Q: What does RPBE ΔSCF on r2SCAN+rVV10 geometries give for a surface Co atom (bonded to 6 Si, and to C of the adsorbate; 0.5 Å below the adsorbate-free surface's top heavy atom) beside reacted CF2 (split into CF (on Co and Si) and F (on Si)) on pristine CoSi$_2$(111) terminated by a complete Si–Co–Si triple layer (adsorbed at an areal density of 0.91/nm²) (remark: its lab check passed, but had no case like this; other products may be lower)?
A: The Co 2p3/2 chemical shift referenced to the substrate's own Co 2p3/2 line is -0.29 eV.

Task: estimate the r2SCAN ΔSCF on r2SCAN+rVV10 geometries result for a surface Co atom (bonded to 9 Co, and to Cl of the adsorbate; 0.1 Å above the adsorbate-free surface's top heavy atom; one of 5 alike) beside reacted SiCl4 (split into Cl2Si (on Co) and 2 × Cl (on Co)) on bare Co(0001) (coverage 1.19 per nm²) (remark: its lab check passed, but had no case like this; other products may be lower; about the mean of a spin-split line).
Answer: Co 2p3/2 chemical shift referenced to the substrate's own Co 2p3/2 line -0.16 eV, Co 2p3/2 XPS shift due to initial-state effects, measured from the substrate's own peak -0.18 eV and Co 2p3/2 final-state shift vs. the substrate line 0.02 eV